Computed values

Q: What does r²SCAN+SOC give for Pb$_{i}^{0}$ in MgPbZr$_2$S$_6$ (magnesium lead zirconium sulfide) (space group Pm) (30-atom cell, chemical potentials of the pure elements) (remark: doubtful: it includes the strain energy of another functional's geometry)?
A: The ΔE$_f$ is 0.50 eV.

Q: What does r²SCAN+D3(BJ) give for a freestanding sheet of bismuth tellurium chloride (space group P6$_3$mc) (thickness of 2 layers)?
A: The electron effective mass is 0.18 m₀.

Task: estimate the optB86b-vdW result for a (110) slab of rhenium ditelluride (space group Pa-3) (film 9.2 angstroms in thickness).
Answer: work function φ 4.66 eV

Task: estimate the DFT-PBEsol result for a neutral Hf vacancy in HfSiC2 (space group R3m) (28-atom cell).
Answer: calculated max. energy gap near E$_F$ 0.379 eV and calculated ε(lowest unoccupied) − ε(highest occupied) 0.000 eV

Q: What does PW91 give for the (10-10) surface of RuNi (space group R-3m) (3.8 Å film)?
A: The density of states within about 0.2 eV of the Fermi energy is 2.147 states/eV per atom.

Task: estimate the PET-MAD-S 1.6 (machine-learned potential) result for CsF$_2$N$_2$Re (space group C2/c).
Answer: formation energy per atom -1.25 eV per atom

Task: estimate the DFT-PBE result for the (001) surface of TiO2-II (space group Pbcn) (7.4 Å film).
Answer: γ$_{surf}$ 1.12 J/m^2
Experimentally, TiO2 (rutile, P42/mnm) has a mean surface energy of 2.2 J/m² (surface enthalpy).

Q: What does DFT-PBEsol give for a (11-20) slab of hcp lutecium (film 10.4 angstroms in thickness)?
A: The work function φ is 3.15 eV.
Measurements on Lu (hcp, P63/mmc) find a work function of 3.3 eV.

Q: What does SevenNet-l3i5 (machine-learned potential) give for F$_{O}$ (site 3 of 3) in Mg$_3$Zn$_2$O$_5$ (magnesium zinc oxide) (space group R-3m) (site fraction 1/20)?
A: The substitution energy is 0.61 eV.

Task: estimate the PET-OMAD-S (machine-learned potential) result for the (311) surface of W (space group Im-3m) (3.8 Å film).
Answer: γ$_{surf}$ 3.79 J/m^2
As measured, W (Im-3m) has a mean surface energy of 2.9 J/m² (crystal-vapor).

Q: What does DFT (r2SCAN) give for Cd$_{Li}$ (9-fold site) in hexagonal trilithium phosphide (space group P6$_3$/mmc) (1-in-54 doping, with +2% equibiaxial strain parallel to (0001)) (remark: doubtful: it includes the strain energy of another functional's geometry)?
A: The substitution energy is 1.59 eV.

Task: estimate the DFT-PBEsol result for a (001) slab of Co-Fe compound CoFe (space group Imma) (film 15.9 angstroms in thickness).
Answer: density of states within about 0.2 eV of the Fermi energy 0.762 states/eV per atom, spin polarization ratio near the Fermi energy -58.59 % and largest atomic spin magnetic moment 2.811 Bohr magnetons